When the reactant complex of the gas-phase protolysis MoHCp2I + HI → MoCp2I2 + H2 (singlet spin state) is calculated with ωB97M-V//ωB97X-D3(BJ) (remark: not checked against measurements), the enthalpy at 298 K relative to the separated reactants is -19.0 kJ/mol.
When the product complex of the vapor-phase ligand redistribution Ta(CH$_{3}$O)$_{5}$ + Zn(C$_{2}$H$_{5}$)$_{2}$ → Ta(C$_{2}$H$_{5}$)(CH$_{3}$O)$_{4}$ + Zn(C$_{2}$H$_{5}$)(CH$_{3}$O) (singlet spin state) is calculated with PBE0-D3(BJ)//ωB97X-D3(BJ) (remark: not checked against measurements), the enthalpy at 298 K relative to the separated reactants is -63.4 kJ/mol.
We ran PBE0-D3(BJ)//ωB97X-D3(BJ) on an intermediate of the gas-phase oxidative addition Rh(hfac)(CO) + CH4 → RhH(hfac)(CH3)(CO) (singlet, with both the old and the new bonds; hfac: hexafluoroacetylacetonate) (remark: not checked against measurements) and found that its enthalpy at 298 K relative to the separated reactants is -67.4 kJ/mol.
When the product complex of the gas-phase ligand exchange Zr(N(CH3)2)4 + Si2H6 → ZrH(N(CH3)2)3 + CH3N(CH3)SiH2SiH3 (singlet spin state) is calculated with PBE0-D3(BJ)//ωB97X-D3(BJ) (remark: not checked against measurements), the enthalpy at 298 K relative to the separated reactants is -5.9 kJ/mol.
When the reactant complex of the gas-phase protolysis Ru(OH)Cl(CO)3 + H2O → Ru(OH)2(CO)3 + HCl (singlet) is calculated with ωB97M-V//ωB97X-D3(BJ) (remark: not checked against measurements), the enthalpy at 298 K relative to the separated reactants is -104.2 kJ/mol.
We ran r²SCAN-D4//ωB97X-D3(BJ) on the reactant complex of the gas-phase protolysis Pt(CH3)(cod)(OH) + H2O → Pt(cod)(OH)2 + CH4 (singlet; cod: 1,5-cyclooctadiene) (remark: not checked against measurements) and found that its enthalpy at 298 K relative to the separated reactants is -37.7 kJ/mol.
When the reactant complex of the gas-phase silylation Ni(dmap)2 + SiH2Cl2 → Ni(SiHCl2)(dmap) + Hdmap (singlet; Hdmap: 1-dimethylamino-2-propanol, dmap: 1-dimethylamino-2-propoxide) is calculated with ωB97M-V//ωB97X-D3(BJ) (remark: not checked against measurements; spin-contaminated), the enthalpy at 298 K relative to the separated reactants is -45.7 kJ/mol.
When the W(OH)F5···H2O precursor complex on the gas-phase protolysis pathway to W(OH)2F4 + HF (singlet state) is calculated with PBE0-D3(BJ)//ωB97X-D3(BJ) (remark: not checked against measurements), the enthalpy at 298 K relative to the separated reactants is -47.5 kJ/mol.
When the reactant complex of the gas-phase protolysis BCl3 + CH3CH2OH → BCl2OCH2CH3 + HCl (singlet) is calculated with PW6B95-D3(BJ)//ωB97X-D3(BJ) (remark: not checked against measurements), the enthalpy at 298 K relative to the separated reactants is -48.4 kJ/mol.
We ran ωB97M-V//ωB97X-D3(BJ) on an intermediate in the gas-phase ligand metathesis TaCl$_{5}$ + Ga(CH$_{3}$)$_{3}$ → Ta(CH$_{3}$)Cl$_{4}$ + Ga(CH$_{3}$)$_{2}$Cl (2S+1 = 1, both reactant-side and product-side bonds present) (remark: not checked against measurements) and found that its enthalpy at 298 K relative to the separated reactants is -50.3 kJ/mol.
We ran PW6B95-D3(BJ)//ωB97X-D3(BJ) on the reactant complex of the gas-phase protolysis Ga(CH3O)(CH3)2 + CH3OH → Ga(CH3O)2(CH3) + CH4 (singlet) (remark: not checked against measurements) and found that its enthalpy at 298 K relative to the separated reactants is -54.8 kJ/mol.
We ran PBE0-D3(BJ)//ωB97X-D3(BJ) on the encounter complex in the gas-phase protolytic reaction of GaF$_{2}$I with HI yielding GaFI$_{2}$ and HF (singlet spin state) (remark: not checked against measurements) and found that its enthalpy at 298 K relative to the separated reactants is -35.6 kJ/mol.